Computed values

formula	system	method	remark	result
clean GaN(10-10)	surface Ga atom (bonded to 3 N, and to O of the adsorbate; level with the adsorbate-free surface's top heavy atom) beside intact adsorbed W(CO)6, adsorption density 1.01 nm⁻²	PBEsol ΔSCF on r2SCAN+rVV10 geometries	its lab check passed, but had no case like this; at best metastable, as a reacted form is lower	Ga 2p3/2 CLS relative to the substrate component 0.40 eV
bare monoclinic HfO2(001)	Ga atom (bonded to 3 C, and to O of the surface) of intact adsorbed GaMe3, coverage 0.95 per nm²	HSE06 ΔSCF on r2SCAN+rVV10 geometries	not checked against measurements; the surface is metastable, as it has a lower form	shift in gallium 2p3/2 core-electron binding energy (ΔCEBE) from Ga bonded to 3 C in the free Ga(CH₃)₃ molecule -1.02 eV